When a free-standing (112)-oriented anatase TiO$_2$ film (I41/amd, 2 cation layers thick) (bare) is calculated with LDA on r2SCAN+rVV10 geometries (remark: not checked against measurements; these methods wrongly put other TiO2 phases below rutile), the energy of the crystal that it was cut from relative to the bulk rutile (P42/mnm) phase is -35.8 meV per cation.